1. trigonal Zn7HgS6Se2 in P3m1, no. 156: PET-OMAD-S (machine-learned potential) shear modulus (Hill average) 29.12 GPa, Young's modulus (Hill average) 76.70 GPa, elastic constant C11 109.0 GPa, elastic constant C12 52.97 GPa, elastic constant C13 43.21 GPa, elastic constant C33 131.9 GPa